Computed values

crystal & space group & method & remark & bulk modulus B [GPa] \\
\hline
Fe$_{2}$Mn$_{2}$Ni$_{3}$Pt & I4mm, #107 & DFT (r2SCAN) & doubtful: it relaxed to a cell whose proportions differ from the given one's by over 8% & 168 \\
CrB-type GeY & - & MACE-MPA-0 (machine-learned potential) & - & 77 \\